| Compound | Symmetry | Theory | Remark | ω_max(Γ) [cm⁻¹] |
|---|---|---|---|---|
| MgCdCl2 | P63/mmc | rVV10 | without LO-TO splitting | 394 |
| In₄Al₃N₂Sb₅ | R3m | PET-OMat-S (machine-learned potential) | without LO-TO splitting | 685 |
| VFeCoAu | Pmmm | r2SCAN | doubtful; without LO-TO splitting | 256 |
| LaSH | P-6m2 | PET-OMAD-S (machine-learned potential) | without LO-TO splitting | 940 |